[rev-vdW-DF2] MoO(OH) on a tetragonal MoSi₂(110) surface terminated by both Mo and Si atoms: d_min(Mo–Si), adsorbate Mo to surface Si = 2.38 angstrom, nearest-neighbour distance from adsorbate Mo to surface Mo = 2.86 angstrom, d_min(O–Mo), adsorbate O to surface Mo = 2.08 angstrom, maximum Mo-O bond length within the adsorbate = 2.01 angstrom, length of the O–H bond in the adsorbed state = 0.97 angstrom